Calculated properties

We ran HSE06-D3(BJ)//r2SCAN+rVV10 with a ωB97M-V cluster correction on the etch step (*O)3SiF + HF(g) + NH3(g) → (*O)2SiF2 + *OH + NH3(g) (HF breaking the Si-O back bond, with NH3 as the proton's relay) on a-SiO2 with 4.1 F atoms/nm² (cleavage of the 1.64 Å bond of the Si initially coordinated by F at 1.56 Å and O at 1.61, 1.62 and 1.64 Å, cell area 1.45 nm²) (remark: r2SCAN+rVV10 missed its lab check on barriers; one patch of a glass that a learned potential made; one site of one small amorphous model; the surface is metastable, as it has a lower form) and found that its activation energy from the adsorbed state is 0.39 eV, its barrier height relative to the separated reactants is -0.78 eV, its transition-state energy relative to the adsorbed products is 1.17 eV and its ΔE_overall (maximum of later-state minus earlier-state energy, incl. desorption) is 0.76 eV.

When the etch step PF3(g) → F (on 1 Si) + PF2 (on 1 Si), with the surface's Si-Si and Si-Si parted, and Si-Si formed (PF3 breaking its P-F bond) on adsorbate-free Si(111) 2×2 reconstruction with adatoms and rest atoms (1.54 nm^2 surface supercell) is calculated with r2SCAN+rVV10 (remark: not checked against measurements; a lower path may exist), the activation energy from the adsorbed state is 0.94 eV, the TS energy relative to separated reactants is 0.60 eV, the Ea,rev is 2.42 eV and the overall energy barrier (largest energy rise from any state to any later state) is 0.94 eV.

When the reaction AsH2C(CH3)3(g) → AsHC(CH3)3* + H* (dissociative adsorption) at the two atoms of one dimer (bare Ge and bare Ge) on 2×1-reconstructed Ge(001), otherwise Cl-terminated (periodic surface cell, 2.56 nm²) is calculated with HSE06-D3(BJ)//r2SCAN+rVV10 (remark: r2SCAN+rVV10 missed its lab check on barriers), the activation energy from the adsorbed state is 1.13 eV, the transition state energy with respect to the isolated reactants is -0.99 eV and the reverse reaction barrier is 1.08 eV.

We ran RPBE//r2SCAN+rVV10 on the reaction C2H5* + H* → C2H6(g) (recombinative desorption) at the two atoms of one dimer (Ga-C2H5 and As-H) on otherwise clean GaAs(001)-c(4×4)α (the dimer is the middle one of its block, 1.28 nm² cell) (remark: r2SCAN+rVV10 missed its lab check on barriers; the surface rearranged as it relaxed) and found that its reaction barrier is 1.39 eV and its barrier for the back reaction of the adsorbed products is 2.00 eV.

When the etch step *AlF2 + *O + HF(g) + H2O(g) → *AlF2-F + *O-H + H2O(g), where F is shared with Al (HF splitting its H-F bond over AlF2 and O, with H2O as the proton's relay) on a-Al2O3 with 7.2 F atoms/nm² (initial bonded neighbors of the site's Al atom: F 1.65 Å, F 1.72 Å, O 1.79 Å, O 1.82 Å, 1.11 nm² slab cell) is calculated with rev-vdW-DF2//r2SCAN+rVV10 (remark: not checked against measurements; a higher saddle may lie on the way; one patch of a glass that a learned potential made; one site of one small amorphous model; other bonds change too; the barrier may be largely the molecule's release from another site; the molecule first splits at other atoms; the saddle covers only a later part of the step; the surface is metastable, as it has a lower form), the activation energy from the adsorbed state is 0.62 eV and the barrier height relative to the separated reactants is -1.48 eV.

When the etch step *GaF2 + HF(g) → *GaF2-F + H (on 1 P), where F is shared with Ga (HF splitting its H-F bond; once the site has reacted with 2 HF) on clean GaP(110) (1.25 nm^2 surface supercell) is calculated with RPBE//r2SCAN+rVV10 (remark: not checked against measurements; a barrierless path may exist), the Ea (relative to an intermediate) is 0.64 eV, the TS energy relative to separated reactants is -0.32 eV and the reverse activation barrier relative to an intermediate is 0.63 eV.

We ran HSE06-D3(BJ)//r2SCAN+rVV10 on the etch step (*N)2(*NH)SiF + HF(g) + NH3(g) → (*N)(*NH)SiF2 + *NH + NH3(g) (HF breaking the Si-N back bond (to *N), with NH3 as the proton's relay) on NH2/NH-terminated β-Si3N4(0001) (6.0 and 6.0 nm⁻², respectively) (1.50 nm^2 surface supercell) (remark: r2SCAN+rVV10 missed its lab check on barriers; a higher saddle may lie on the way; the saddle covers only a later part of the step) and found that its activation energy from the adsorbed state is 1.31 eV and its TS energy relative to separated reactants is 0.19 eV.

When the ligand transfer O* + WOF4 → O-WOF3* + F*, which hands F to a top Mg atom (originally bonded to 5 O) on clean MgO(100) (1.41 nm^2 surface supercell) is calculated with r2SCAN+rVV10 (remark: not checked against measurements; a higher saddle may lie on the way; the saddle may be that of another motion), the activation energy from the adsorbed state is 2.54 eV, the TS energy relative to separated reactants is -0.39 eV and the Ea,rev is 0.05 eV.